{"formula": "m-HfO2", "case": "pair made of scandium replacing hafnium and titanium replacing hafnium (Sc_Hf–Ti_Hf), charge -1, atom: Ti with 7 O at 1.83 to 2.34 Å, part of the defect", "xc": "r²SCAN ΔSCF", "remark": "such values missed their lab check, which had only other elements", "Ti 2p core-level binding energy shift relative to substitutional Ti on the Hf site in charge state 0 [eV]": -0.30, "initial-state component of the Ti 2p XPS chemical shift, referenced to titanium substituting for hafnium in the 0 charge state [eV]": -0.36, "final-state contribution to the Ti 2p core-level shift relative to Ti on the Hf site in charge state 0 [eV]": 0.06}
{"formula": "amorphous SiO2 layer between (001)-oriented TiN electrodes with an additional 1.7 oxygen atoms per square nanometre", "case": "Ti atom (bonded to 1 O at 1.92 Å and 4 N at 1.99 to 2.33 Å; 2.3 Å from the defect's centre; 0.3 Å outside the electrode's outer plane) at an N vacancy (in the electrode's outer plane) in a stack", "xc": "PBEsol ΔSCF on r²SCAN geometries", "remark": "atoms' shifts narrowly missed their lab check; one small model of the interface", "Ti 2p core-level shift (CLS) referenced to the same atom in the defect-free cell [eV]": -0.25, "Ti 2p binding-energy shift excluding final-state screening, vs. the same atom with no defect [eV]": -0.28, "Ti 2p chemical shift due to final-state effects, relative to the same atom in the defect-free system [eV]": 0.03}
{"formula": "periclase (MgO)", "case": "pair made of sodium replacing magnesium and titanium replacing magnesium (Na_Mg–Ti_Mg), charge +1, atom: Ti with 6 O at 1.93 to 2.04 Å, part of the defect", "xc": "HSE06 ΔSCF on r²SCAN geometries", "remark": "such values missed their lab check, which had only other elements", "Ti 2p core-level binding energy shift relative to substitutional Ti on the Mg site in charge state +2 [eV]": -0.50}
{"formula": "A-type La2O3", "case": "titanium replacing lanthanum (Ti_La), charge -1, atom: Ti with 4 O at 1.94 to 2.02 Å, part of the defect", "xc": "PBEsol ΔSCF on r²SCAN geometries", "remark": "such values missed their lab check, which had only other elements; the ground state's spin is unsure", "Ti 2p core-level binding energy shift relative to substitutional Ti on the La site in charge state +1 [eV]": -1.99}
{"formula": "HfZrO4", "sg": "Pc", "case": "Al on Zr's site next to Ti on Hf's site, polar orthorhombic phase, Hf and Zr in alternate (001) planes, charge -1, atom: Ti with 7 O at 1.89 to 2.62 Å, part of the defect", "xc": "HSE06 ΔSCF on r²SCAN geometries", "remark": "such values missed their lab check, which had only other elements", "Ti 2p core-level binding energy shift relative to substitutional Ti on the Hf site in charge state 0 [eV]": -0.41}
{"formula": "TiN(111)/Hf0.5Zr0.5O2/TiN(111) heterostructure with an orthorhombic Hf0.5Zr0.5O2 layer", "case": "Ti atom (bonded to 3 N at 2.04 to 2.10 Å and 2 O at 2.12 to 2.19 Å; 3.8 Å from the defect's centre; in the electrode's outer plane that the polarization points towards) at Cl on O's site (1.6 Å into the orthorhombic Hf0.5Zr0.5O2 from the electrode's outer plane that the polarization points towards) in a stack", "xc": "r²SCAN ΔSCF", "remark": "atoms' shifts narrowly missed their lab check; one small model of the interface; includes a wider rearrangement of the stack; atoms move off their sites; the stack's own moments are left out", "Ti 2p core-level shift (CLS) referenced to the same atom in the defect-free cell [eV]": -0.21}
{"formula": "HfSiO4", "sg": "I41/amd", "case": "Ti on Hf's site next to a vacancy of O, charge +2, atom: Ti with 7 O at 1.86 to 2.33 Å, part of the defect", "xc": "PBEsol ΔSCF on r²SCAN geometries", "remark": "such values missed their lab check, which had only other elements; less sure, as charge may have moved towards the hole", "Ti 2p core-level binding energy shift relative to substitutional Ti on the Hf site in charge state 0 [eV]": 0.57}